## YCuZn4 (P-6m2), element: Zn
r²SCAN, harmonic results
RMS displacement of Zn along one axis at 298 K (r2SCAN): 0.092 Å